Computed values

Crystal; Symmetry; Case; Theory; Remark; Result
rock-salt SnTe; Fm-3m; neutral Cu interstitial, 32-atom cell, Te-rich; optB88-vdW; -; formation energy 1.21 eV
Sn3Si5; P-43m; -; r2SCAN+rVV10; doubtful: it includes the strain energy of another functional's geometry; formation energy 0.14 eV/atom